Ca2MnAlO5 (calcium manganese aluminum oxide) (Pnma) was studied in r2SCAN+U (remark: the magnetic order is undecided), where its highest magnetic moment on any atom equals 3.35 μ_B, its saturation magnetisation μ_0M_s equals 0.43 T, its magnitude of the spin polarization at the Fermi level equals 100 % and its FM stabilisation energy against the most favourable competing order equals 1 meV per magnetic atom.
Within r2SCAN+U, CsMnO2 (cesium manganese oxide) (P41212) is found to have a highest magnetic moment on any atom of 3.38 μ_B, a saturation magnetisation μ_0M_s of 0.61 T, a magnitude of the spin polarization at the Fermi level of 100 % and a FM stabilisation energy against the most favourable competing order of 42 meV per magnetic atom.